formula & case & method & remark & result \\
\hline
OH-terminated α-cristobalite SiO2(101) with 4.9 OH nm⁻² as single silanols & reaction O-H* + TiI4 → O-TiI3* + HI (first ligand exchange), 1.63 nm² supercell & RPBE//r²SCAN+rVV10 & not checked against measurements & E_ads before reaction (negative = bound) 0.44 eV; ΔE_rxn (separated reactants → separated products) 0.30 eV; energy of reaction ΔEr at the most favourable site studied (reactants and products both separated) 0.20 eV; reaction energy from isolated reactants to adsorbed products (before desorption) 0.31 eV; desorption energy of the gaseous byproduct -0.01 eV \\
Si(111), with one F on each top Si atom & etch step F2(g) → F (on a further Si) + F (on its neighbour Si and a further Si), with the surface's Si-Si parted (the first reaction of F2 near the Si-Si back bond of (*Si)3SiF), 1.15 nm² cell & HSE06-D3(BJ)//r²SCAN+rVV10 & not checked against measurements & reactant adsorption energy before reaction (negative means binding) -0.04 eV; energy of reaction, separated reactants to product -5.32 eV \\